the aqueous reaction HF + Ti(OH)3(OTi(OH)3) → TiF(OH)3 + Ti(OH)4, undissociated molecules at 1 mol/L in pure water, no explicit solvent by PBE0-D3(BJ)/SMD//B3LYP-D4 (remark: checked against only a few measurements; the continuum hydrates HF too weakly) -> Gibbs free energy of reaction at 25 °C -33.2 kJ/mol
aqueous-phase reaction between S(O)2(OH)(OOH) and GeH2(GeH3)2 forming H2SO4 and GeH2(GeH3)(OGeH3), 1 molar in pure water, molecules treated as undissociated, explicit solvent omitted by LC-ωPBE-D3(BJ)/SMD//B3LYP-D4 (remark: checked against only a few measurements) -> Gibbs free energy of reaction at 25 °C -365.4 kJ/mol
the aqueous reaction HOOCCOOH + In(OH)2(OIn(OH)2(H2O))(H2O) → In(OH)2(OC(O)(C(O)(OH)))(H2O) + In(OH)3(H2O), undissociated molecules at 1 mol/L in pure water, no explicit solvent by ωB97M-V/C-PCM//B3LYP-D4 (remark: checked against only a few measurements) -> Gibbs free energy of reaction at 25 °C 0.1 kJ/mol
the aqueous reaction CH3C(O)OOH + SiH(SiH3)2(OSiH3) → CH3COOH + SiH(SiH3)(OSiH3)2, undissociated molecules at 1 mol/L in pure water, no explicit solvent by ωB97M-V/C-PCM//B3LYP-D4 (remark: checked against only a few measurements) -> Gibbs free energy of reaction at 25 °C -531.7 kJ/mol
the aqueous reaction HCl + Si(OH)(NHSiH3)3 → SiH3(NH2) + SiCl(OH)(NHSiH3)2, undissociated molecules at 1 mol/L in pure water, no explicit solvent by LC-ωPBE-D3(BJ)/SMD//B3LYP-D4 (remark: checked against only a few measurements) -> Gibbs free energy of reaction at 25 °C -25.9 kJ/mol
aqueous-phase reaction between SiF(NHSiH3)3 and NH2OH forming SiF(ONH2)(NHSiH3)2 and SiH3(NH2), 1 molar in pure water, molecules treated as undissociated, explicit solvent omitted by ωB97M-V/SMD//B3LYP-D4 (remark: checked against only a few measurements) -> Gibbs free energy of reaction at 25 °C -20.9 kJ/mol, ΔrE (electronic) -18.0 kJ/mol
aqueous-phase reaction between H2O2 and SiHF(OH)2 forming H2O and SiF(OH)3, 1 molar in pure water, molecules treated as undissociated, explicit solvent omitted by r²SCAN-D4/SMD//B3LYP-D4 (remark: checked against only a few measurements) -> Gibbs free energy of reaction at 25 °C -443.5 kJ/mol
conversion of H3PO4 and SiH(OH)(SiH3)2 to P(O)(OH)2(OSiH(OH)(SiH3)) and SiH4 in aqueous medium, 1 molar in pure water, molecules treated as undissociated, explicit solvent omitted by r²SCAN-D4/SMD//B3LYP-D4 (remark: checked against only a few measurements) -> Gibbs free energy of reaction at 25 °C -95.1 kJ/mol
the aqueous reaction HF + B(NH2)2(NHB(OH)(NH2)) → B(NH2)3 + BF(OH)(NH2), undissociated molecules at 1 mol/L in pure water, no explicit solvent by r²SCAN-D4/SMD//B3LYP-D4 (remark: ωB97M-V favors borates' fluorination far too much, to judge by measurements; the continuum hydrates HF too weakly) -> Gibbs free energy of reaction at 25 °C -63.3 kJ/mol
aqueous-phase reaction between H3PO4 and SiH2(GeH3)2 forming P(O)(OH)2(OSiH2GeH3) and GeH4, 1 molar in pure water, molecules treated as undissociated, explicit solvent omitted by ωB97M-V/C-PCM//B3LYP-D4 (remark: checked against only a few measurements) -> Gibbs free energy of reaction at 25 °C -57.3 kJ/mol
aqueous reaction H3PO4 + Y(OH)2(OSi(OH)3)(H2O) → Y(OH)2(OP(O)(OH)2)(H2O) + Si(OH)4, 1 molar in pure water, molecules treated as undissociated, explicit solvent omitted by PBE0-D3(BJ)/SMD//B3LYP-D4 (remark: checked against only a few measurements) -> Gibbs free energy of reaction at 25 °C -53.5 kJ/mol
aqueous-phase reaction between CH3C(O)OOH and SiF3(SnH3) forming CH3COOH and SiF3(OSnH3), 1 molar in pure water, molecules treated as undissociated, explicit solvent omitted by PBE0-D3(BJ)/SMD//B3LYP-D4 (remark: checked against only a few measurements) -> Gibbs free energy of reaction at 25 °C -455.5 kJ/mol
aqueous-phase reaction between NH2OH and Si(OH)3(CH2SiH3) forming SiH3(CH3) and Si(OH)3(ONH2), 1 molar in pure water, molecules treated as undissociated, explicit solvent omitted by PBE0-D3(BJ)/SMD//B3LYP-D4 (remark: checked against only a few measurements) -> Gibbs free energy of reaction at 25 °C -74.6 kJ/mol
solution reaction HBr + Hf(OH)3(OHf(OH)3) → HfBr(OH)3 + Hf(OH)4 (solvent: water), 1 molar in pure water, molecules treated as undissociated, explicit solvent omitted by ωB97M-V/C-PCM//B3LYP-D4 (remark: checked against only a few measurements) -> Gibbs free energy of reaction at 25 °C -38.9 kJ/mol
aqueous reaction H2O + [B(OH)3(OSiH3)]⁻ → [B(OH)4]⁻ + SiH3(OH), 1 molar in pure water, molecules treated as undissociated, explicit solvent omitted by PBE0-D3(BJ)/SMD//B3LYP-D4 (remark: checked against only a few measurements) -> Gibbs free energy of reaction at 25 °C 5.8 kJ/mol
aqueous reaction NH3 + Al(OH)2(NHAl(OH)2(H2O))(H2O) → Al(OH)2(NH2)(H2O) + Al(OH)2(NH2)(H2O), 1 molar in pure water, molecules treated as undissociated, explicit solvent omitted by DLPNO-CCSD(T)/CBS//B3LYP-D4 plus ωB97M-V/SMD solvation (remark: checked against only a few measurements) -> Gibbs free energy of reaction at 25 °C -63.9 kJ/mol
aqueous-phase reaction between H2O and SiH(GeH3)2(SiH3) forming SiH(OH)(GeH3)(SiH3) and GeH4, 1 molar in pure water, molecules treated as undissociated, explicit solvent omitted by ωB97M-V/SMD//B3LYP-D4 (remark: checked against only a few measurements) -> Gibbs free energy of reaction at 25 °C -47.2 kJ/mol, ΔrE (electronic) -28.7 kJ/mol
aqueous-phase reaction between Si(CH3)(OSiH3)3 and NH2OH forming Si(CH3)(ONH2)(OSiH3)2 and SiH3(OH), 1 molar in pure water, molecules treated as undissociated, explicit solvent omitted by ωB97M-V/C-PCM//B3LYP-D4 (remark: checked against only a few measurements) -> Gibbs free energy of reaction at 25 °C 20.2 kJ/mol
aqueous-phase reaction between SiHF(GeH3)2 and H2O forming SiHF(OH)(GeH3) and GeH4, 1 molar in pure water, molecules treated as undissociated, explicit solvent omitted by ωB97M-V/C-PCM//B3LYP-D4 (remark: checked against only a few measurements) -> Gibbs free energy of reaction at 25 °C -101.8 kJ/mol
the aqueous reaction H3PO4 + Zr(OH)3(NHZr(OH)3) → Zr(OH)3(OP(O)(OH)2) + Zr(OH)3(NH2), undissociated molecules at 1 mol/L in pure water, no explicit solvent by ωB97M-V/C-PCM//B3LYP-D4 (remark: checked against only a few measurements) -> Gibbs free energy of reaction at 25 °C -92.6 kJ/mol
solution reaction H2O + SiF3(OGe(OH)3) → SiF3(OH) + Ge(OH)4 (solvent: water), 1 molar in pure water, molecules treated as undissociated, explicit solvent omitted by r²SCAN-D4/SMD//B3LYP-D4 (remark: checked against only a few measurements) -> Gibbs free energy of reaction at 25 °C -5.0 kJ/mol
aqueous-phase reaction between HBr and Ga(OH)2(NH2)(H2O) forming NH3 and GaBr(OH)2(H2O), 1 molar in pure water, molecules treated as undissociated, explicit solvent omitted by ωB97M-V/SMD//B3LYP-D4 (remark: checked against only a few measurements) -> Gibbs free energy of reaction at 25 °C -32.7 kJ/mol, ΔrE (electronic) -38.1 kJ/mol
the aqueous reaction HF + GeHF2(SiH3) → GeHF3 + SiH4, undissociated molecules at 1 mol/L in pure water, no explicit solvent by DLPNO-CCSD(T)/CBS//B3LYP-D4 plus ωB97M-V/SMD solvation (remark: checked against only a few measurements; the continuum hydrates HF too weakly) -> Gibbs free energy of reaction at 25 °C -40.5 kJ/mol
solution-phase reaction Sn(OH)3(OSi(OH)3) + H3PO4 = Sn(OH)3(OP(O)(OH)2) + Si(OH)4 (as written, in water), 1 molar in pure water, molecules treated as undissociated, explicit solvent omitted by LC-ωPBE-D3(BJ)/SMD//B3LYP-D4 (remark: checked against only a few measurements) -> Gibbs free energy of reaction at 25 °C -10.6 kJ/mol